ωB97X-D3(BJ) gives the gas-phase oxidative addition Rh(EtCp) + SiH2Cl2 → RhH(SiHCl2)(EtCp) (remark: a species has a lower, rearranged form; an atom bridges the metal and another atom in the product) a ΔS of reaction at 1 bar and 298 K of -194.5 J/(mol K) and a vibrational zero-point term in Δ_rH of 5.6 kJ/mol.
ωB97X-D3(BJ) gives the exchange reaction RuF5(g) + TiCl4(g) → RuClF4(g) + TiCl3F(g) a ΔS of reaction at 1 bar and 298 K of 9.6 J/(mol K) and a vibrational zero-point term in Δ_rH of 0.1 kJ/mol.
PBE0-D3(BJ) predicts that the gas-phase reaction LaCp2(OSiMe3) → LaCp2 + OSiMe3 (remark: not checked against measurements) has a reaction entropy ΔS_r (298 K, 1 bar) of 172 J/(mol K).
ωB97X-D3(BJ) predicts that the exchange reaction TaHBr4(g) + BH3(g) → TaH2Br3(g) + BH2Br(g) has a ΔS of reaction at 1 bar and 298 K of 20.5 J/(mol K) and a vibrational zero-point term in Δ_rH of 2.5 kJ/mol.